Computed values

Calculations on GdAgTe2 in P-421m with MACE-MPA-0+D3(BJ) (machine-learned potential) yield a V/N of 29 Å^3/atom.

Calculations on Cd5S3Te2 in I-4m2 with rVV10 yield a ΔH_f of -0.6 eV atom⁻¹.

With TPSS, we obtain for Ge2S3Te in P3m1 a near-Fermi-level density of states (DOS, window half-width ≈ 0.2 eV) of 0.355 states/eV per atom.

With MACE-MPA-0 (machine-learned potential), we obtain for HfAg5 in P4/mmm ((001)-plane biaxial strain: +2%) (remark: without LO-TO splitting) a maximum zone-center phonon frequency (no LO-TO splitting) of 147 1/cm.

Calculations on MgCdTe2 in P4/mmm with DFT (PBEsol) yield a near-Fermi-level density of states (DOS, window half-width ≈ 0.2 eV) of 0.337 states/eV per atom and an average electron speed at the Fermi level of 4.161 10⁵ m/s.

With rVV10, we obtain for Zn3Ga3Te2SeI3 in P31m (at the lattice parameters of Hg3Ga3Te2SeI3) (remark: without LO-TO splitting) a maximum zone-center phonon frequency (no LO-TO splitting) of 259 1/cm.

With r2SCAN meta-GGA, we obtain for NaPbSb in P63mc a V/N of 33 Å^3/atom.

Calculations on Zr2ZnSi2 in C2/c with r2SCAN meta-GGA yield an avg. NN distance at the Zn site (4 neighbors) of 2.501 angstrom.

Calculations on Mn5Fe in P-62m with OFR2 yield a ΔH_f of 0.1 eV atom⁻¹.

Calculations on Sb4Se4BrCl3 in P3m1 with r2SCAN+D3(BJ) (remark: without LO-TO splitting) yield a maximum zone-center phonon frequency (no LO-TO splitting) of 223 1/cm.

With rVV10, we obtain for Mo2SeTe3 in Pm (+1.5% uniaxial strain along [100]) a lowest ω_opt(Γ) (< 0 if imaginary) of 91.57 1/cm.

Calculations on A15 V3Au with r2SCAN meta-GGA yield a ν_H of 0.322, an isotropic aggregate V_P of 5.602 km/s, a transverse acoustic velocity v_T in polycrystalline form of 2.868 km/s and a Debye temperature Θ_D from the average sound velocity of 394.9 K.